Simulation summary

* GaNd$_{3}$O$_{6}$ [Cmc2$_{1}$, orthorhombic]: r²SCAN square root of the a-axis mean-square displacement of O at 298 K 0.085 Å, rms displacement of O along the b axis at 298 K 0.081 Å, rms thermal displacement of O atoms parallel to c at 298 K 0.078 Å
* V$_{3}$CrMg$_{2}$O$_{8}$ [R-3, rhombohedral], at 300 K: r²SCAN+U upper cut-off frequency enclosing 50% of the integrated spectral thermal conductivity κ(ω) 92 cm^-1, upper cut-off frequency enclosing 90% of the integrated spectral thermal conductivity κ(ω) 197 cm^-1